{"formula": "YAl4N5", "sg": "C2/m", "xc": "revTPSS", "theoretical band gap Eg [eV]": 1.80}